Within Boltzmann equation in r2SCAN, CaMgS$_{2}$ (R$\bar{3}$m, No. 166) is found to have a relative coherence contribution to the lattice thermal conductivity at room temperature (BTE, r2SCAN) of 2.75 %, a κ$_{L}$ anisotropy (max/min) at room temperature from the r²SCAN phonon BTE of 1.17, a lattice contribution to the thermal conductivity along the least conducting axis at room temperature, calculated by solving the BTE with the r²SCAN functional of 8.93 W/m·K, a mean relative phonon linewidth at room temperature (r2SCAN) of 1.3 % and an average lattice thermal conductivity at room temperature from the Boltzmann transport equation with r2SCAN of 9.44 W/m·K.

zinc indium selenide (ZnIn$_{2}$Se$_{4}$) (I$\bar{4}$, No. 82) was studied in Boltzmann equation in r2SCAN, where its relative coherence contribution to the lattice thermal conductivity at room temperature (BTE, r2SCAN) equals 1.00 %, its κ$_{L}$ anisotropy (max/min) at room temperature from the r²SCAN phonon BTE equals 1.18, its lattice contribution to the thermal conductivity along the least conducting axis at room temperature, calculated by solving the BTE with the r²SCAN functional equals 4.79 W/m·K, its mean relative phonon linewidth at room temperature (BTE, r2SCAN) equals 0.90 % and its average lattice thermal conductivity at room temperature from the Boltzmann transport equation with r2SCAN equals 5.07 W/m·K.

hexagonal Al$_{4}$SiC$_{4}$ was studied in Boltzmann equation in r2SCAN, where its relative coherence contribution to the lattice thermal conductivity at room temperature (BTE, r2SCAN) equals 1.00 %, its κ$_{L}$ anisotropy (max/min) at room temperature from the r²SCAN phonon BTE equals 1.60, its lattice contribution to the thermal conductivity along the least conducting axis at room temperature, calculated by solving the BTE with the r²SCAN functional equals 20.25 W/m·K, its mean relative phonon linewidth at room temperature (r2SCAN) equals 0.9 % and its isotropic average of the lattice thermal conductivity at room temperature at the r2SCAN level equals 28.31 W/m·K.

InAlO3 (P63/mmc) was studied in Boltzmann equation in r2SCAN, where its relative coherence contribution to the lattice thermal conductivity at room temperature (BTE, r2SCAN) equals 0.96 %, its κ$_{L}$ anisotropy (max/min) at room temperature from the r²SCAN phonon BTE equals 1.15, its lattice contribution to the thermal conductivity along the least conducting axis at room temperature, calculated by solving the BTE with the r²SCAN functional equals 26.32 W/m·K, its mean relative phonon linewidth at room temperature (BTE, r2SCAN) equals 1.04 % and its average lattice thermal conductivity at room temperature from the Boltzmann transport equation with r2SCAN equals 28.91 W/m·K.

Within Boltzmann equation in r2SCAN, ordered Ga$_{0.25}$Al$_{0.75}$N (Cm, No. 8) is found to have a relative coherence contribution to the lattice thermal conductivity at room temperature (BTE, r2SCAN) of 0.07 %, a κ$_{L}$ anisotropy (max/min) at room temperature from the r²SCAN phonon BTE of 1.41, a lattice contribution to the thermal conductivity along the least conducting axis at room temperature, calculated by solving the BTE with the r²SCAN functional of 122.75 W/m·K, a mean relative phonon linewidth at room temperature (r2SCAN) of 0.3 % and an average lattice thermal conductivity at room temperature from the Boltzmann transport equation with r2SCAN of 145.45 W/m·K.

Y$_{2}$O$_{2}$(O$_{2}$) (C2/m, No. 12) was studied in Boltzmann equation in r2SCAN, where its relative coherence contribution to the lattice thermal conductivity at room temperature (BTE, r2SCAN) equals 1.12 %, its κ$_{L}$ anisotropy (max/min) at room temperature from the r²SCAN phonon BTE equals 1.21, its lattice contribution to the thermal conductivity along the least conducting axis at room temperature, calculated by solving the BTE with the r²SCAN functional equals 15.46 W/m·K, its mean relative phonon linewidth at room temperature (BTE, r2SCAN) equals 1.23 %, its average lattice thermal conductivity at room temperature from the Boltzmann transport equation with r2SCAN equals 17.49 W/m·K and its r²SCAN κ$_{l}$,avg at room temperature and grain size d = 20 nm equals 6.6 W/m·K.

CaRuO$_{4}$ (P$\bar{1}$, No. 2) was studied in Boltzmann equation in r2SCAN, where its relative coherence contribution to the lattice thermal conductivity at room temperature (BTE, r2SCAN) equals 12.62 % and its mean relative phonon linewidth at room temperature (r2SCAN) equals 2.9 %.

Within Boltzmann equation in r2SCAN, chalcopyrite copper aluminum telluride is found to have a relative coherence contribution to the lattice thermal conductivity at room temperature (BTE, r2SCAN) of 1.00 %, a κ$_{L}$ anisotropy (max/min) at room temperature from the r²SCAN phonon BTE of 1.01, a lattice contribution to the thermal conductivity along the least conducting axis at room temperature, calculated by solving the BTE with the r²SCAN functional of 9.76 W/m·K, a mean relative phonon linewidth at room temperature (BTE, r2SCAN) of 1.10 % and an isotropic average of the lattice thermal conductivity at room temperature at the r2SCAN level of 9.8 W/m·K. Measurements on it find a thermal conductivity of 0.032 W/(cm K) (chalcopyrite).

MgCdSeS (P3m1, No. 156) was studied in Boltzmann equation in r2SCAN+rVV10, where its relative coherence contribution to the lattice thermal conductivity at room temperature (BTE, r2SCAN) equals 0.71 %, its κ$_{L}$ anisotropy (max/min) at room temperature from the r²SCAN phonon BTE equals 1.45, its lattice contribution to the thermal conductivity along the least conducting axis at room temperature, calculated by solving the BTE with the r²SCAN functional equals 6.96 W/m·K, its mean relative phonon linewidth at room temperature (BTE, r2SCAN) equals 1.49 % and its direction-averaged lattice thermal conductivity κ$_{L}$ at room temperature from dispersion-corrected r2SCAN equals 9.04 W/m·K.

Within Boltzmann equation in r2SCAN, chalcopyrite BeSnAs$_{2}$ (I$\bar{4}$2d, No. 122) is found to have a relative coherence contribution to the lattice thermal conductivity at room temperature (BTE, r2SCAN) of 0.41 %, a κ$_{L}$ anisotropy (max/min) at room temperature from the r²SCAN phonon BTE of 1.11, a lattice contribution to the thermal conductivity along the least conducting axis at room temperature, calculated by solving the BTE with the r²SCAN functional of 24.04 W/m·K, a mean relative phonon linewidth at room temperature (BTE, r2SCAN) of 0.27 % and an isotropic average of the lattice thermal conductivity at room temperature at the r2SCAN level of 25.8 W/m·K.

SrLaNiRuO6 (Pc) was studied in Boltzmann equation in r2SCAN, where its relative coherence contribution to the lattice thermal conductivity at room temperature (BTE, r2SCAN) equals 10.00 % and its mean relative phonon linewidth at room temperature (BTE, r2SCAN) equals 2.50 %.

Within Boltzmann equation in r2SCAN, K$_{2}$SiAs$_{2}$ (Ibam, No. 72) is found to have a relative coherence contribution to the lattice thermal conductivity at room temperature (BTE, r2SCAN) of 7.00 %, a κ$_{L}$ anisotropy (max/min) at room temperature from the r²SCAN phonon BTE of 3.22, a lattice contribution to the thermal conductivity along the least conducting axis at room temperature, calculated by solving the BTE with the r²SCAN functional of 0.87 W/m·K, a mean relative phonon linewidth at room temperature (BTE, r2SCAN) of 2.60 % and an isotropic average of the lattice thermal conductivity at room temperature at the r2SCAN level of 1.6 W/m·K.

Cd$_{2}$Sn$_{2}$As$_{3}$P (C2, No. 5) was studied in Boltzmann equation in r2SCAN+rVV10, where its relative coherence contribution to the lattice thermal conductivity at room temperature (BTE, r2SCAN) equals 0.80 %, its κ$_{L}$ anisotropy (max/min) at room temperature from the r²SCAN phonon BTE equals 1.10, its lattice contribution to the thermal conductivity along the least conducting axis at room temperature, calculated by solving the BTE with the r²SCAN functional equals 7.80 W/m·K, its mean relative phonon linewidth at room temperature (BTE, r2SCAN) equals 1.27 % and its direction-averaged lattice thermal conductivity κ$_{L}$ at room temperature from dispersion-corrected r2SCAN equals 8.2 W/m·K.

lithium strontium orthosilicate (Li$_{2}$SrSiO$_{4}$) (I$\bar{4}$2m, No. 121) was studied in Boltzmann equation in r2SCAN, where its relative coherence contribution to the lattice thermal conductivity at room temperature (BTE, r2SCAN) equals 5.19 %, its κ$_{L}$ anisotropy (max/min) at room temperature from the r²SCAN phonon BTE equals 1.29, its lattice thermal conductivity along the least conductive direction at room temperature (r2SCAN) equals 4.35 W/m·K, its mean relative phonon linewidth at room temperature (BTE, r2SCAN) equals 2.31 % and its average lattice thermal conductivity at room temperature from the Boltzmann transport equation with r2SCAN equals 5.19 W/m·K.

Within Boltzmann equation in r2SCAN, SrIn$_{2}$As$_{2}$ (P6$_{3}$/mmc, No. 194) is found to have a relative coherence contribution to the lattice thermal conductivity at room temperature (BTE, r2SCAN) of 1.85 % and a mean relative phonon linewidth at room temperature (BTE, r2SCAN) of 0.92 %.

Within Boltzmann equation in r2SCAN+rVV10, Ca2Bi2Se5 (P-3m1) is found to have a relative coherence contribution to the lattice thermal conductivity at room temperature (BTE, r2SCAN) of 6.50 %, a κ$_{L}$ anisotropy (max/min) at room temperature from the r²SCAN phonon BTE of 3.89, a lattice thermal conductivity along the least conductive direction at room temperature (dispersion-corrected r2SCAN) of 0.82 W/m·K, a mean relative phonon linewidth at room temperature (dispersion-corrected r2SCAN) of 1.9 % and an average lattice thermal conductivity at room temperature from the Boltzmann transport equation with r2SCAN of 2.40 W/m·K.

Within Boltzmann equation in r2SCAN+rVV10, Cd$_{5}$Ga$_{2}$Se$_{8}$ (I$\bar{4}$m2, No. 119) is found to have a relative coherence contribution to the lattice thermal conductivity at room temperature (BTE, r2SCAN) of 3.59 %, a κ$_{L}$ anisotropy (max/min) at room temperature from the r²SCAN phonon BTE of 1.20, a lattice contribution to the thermal conductivity along the least conducting axis at room temperature, calculated by solving the BTE with the r²SCAN functional of 3.09 W/m·K, a mean relative phonon linewidth at room temperature (BTE, r2SCAN) of 1.65 % and an average lattice thermal conductivity at room temperature from the Boltzmann transport equation with r2SCAN of 3.30 W/m·K.

Within Boltzmann equation in r2SCAN, Ca$_{3}$Nb$_{2}$O$_{8}$ (I4$_{1}$/a, No. 88) is found to have a relative coherence contribution to the lattice thermal conductivity at room temperature (BTE, r2SCAN) of 44.00 % and a mean relative phonon linewidth at room temperature (r2SCAN) of 3.9 %.

Gd$_{2}$GeO$_{5}$ (P2$_{1}$/c, No. 14) was studied in Boltzmann equation in r2SCAN, where its relative coherence contribution to the lattice thermal conductivity at room temperature (BTE, r2SCAN) equals 22.00 % and its mean relative phonon linewidth at room temperature (BTE, r2SCAN) equals 2.90 %.

YAlGeO5 (Pbam) was studied in Boltzmann equation in r2SCAN, where its relative coherence contribution to the lattice thermal conductivity at room temperature (BTE, r2SCAN) equals 5.75 %, its κ$_{L}$ anisotropy (max/min) at room temperature from the r²SCAN phonon BTE equals 1.32, its lattice contribution to the thermal conductivity along the least conducting axis at room temperature, calculated by solving the BTE with the r²SCAN functional equals 9.27 W/m·K, its mean relative phonon linewidth at room temperature (BTE, r2SCAN) equals 1.24 % and its isotropic average of the lattice thermal conductivity at room temperature at the r2SCAN level equals 10.9 W/m·K.

Within Boltzmann equation in r2SCAN, Rh2Sn3S3 (R-3) is found to have a relative coherence contribution to the lattice thermal conductivity at room temperature (BTE, r2SCAN) of 2.00 %, a κ$_{L}$ anisotropy (max/min) at room temperature from the r²SCAN phonon BTE of 1.13, a lattice contribution to the thermal conductivity along the least conducting axis at room temperature, calculated by solving the BTE with the r²SCAN functional of 8.40 W/m·K, a mean relative phonon linewidth at room temperature (BTE, r2SCAN) of 0.70 % and an average lattice thermal conductivity at room temperature from the Boltzmann transport equation with r2SCAN of 8.77 W/m·K.

calcium gallogermanate (Ca$_{3}$Ga$_{2}$Ge$_{4}$O$_{14}$) (C2, No. 5) was studied in Boltzmann equation in r2SCAN, where its relative coherence contribution to the lattice thermal conductivity at room temperature (BTE, r2SCAN) equals 53.17 %, its κ$_{L}$ anisotropy (max/min) at room temperature from the r²SCAN phonon BTE equals 1.29, its lattice contribution to the thermal conductivity along the least conducting axis at room temperature, calculated by solving the BTE with the r²SCAN functional equals 1.23 W/m·K, its mean relative phonon linewidth at room temperature (BTE, r2SCAN) equals 5.18 % and its isotropic average of the lattice thermal conductivity at room temperature at the r2SCAN level equals 1.37 W/m·K.

BaTa$_{8}$O$_{14}$ (Pbam, No. 55) was studied in Boltzmann equation in r2SCAN, where its relative coherence contribution to the lattice thermal conductivity at room temperature (BTE, r2SCAN) equals 3.61 %, its κ$_{L}$ anisotropy (max/min) at room temperature from the r²SCAN phonon BTE equals 1.62, its lattice contribution to the thermal conductivity along the least conducting axis at room temperature, calculated by solving the BTE with the r²SCAN functional equals 7.18 W/m·K, its mean relative phonon linewidth at room temperature (BTE, r2SCAN) equals 0.96 % and its average lattice thermal conductivity at room temperature from the Boltzmann transport equation with r2SCAN equals 9.53 W/m·K.

Within Boltzmann equation in r2SCAN+rVV10, Bi$_{4}$In$_{2}$Se$_{9}$ (P$\bar{3}$c1, No. 165) is found to have a relative coherence contribution to the lattice thermal conductivity at room temperature (BTE, r2SCAN) of 45.04 %, a κ$_{L}$ anisotropy (max/min) at room temperature from the r²SCAN phonon BTE of 1.22, a lattice contribution to the thermal conductivity along the least conducting axis at room temperature, calculated by solving the BTE with the r²SCAN functional of 0.72 W/m·K, a mean relative phonon linewidth at room temperature (BTE, r2SCAN) of 6.56 % and an average lattice thermal conductivity at room temperature from the Boltzmann transport equation with r2SCAN of 0.77 W/m·K.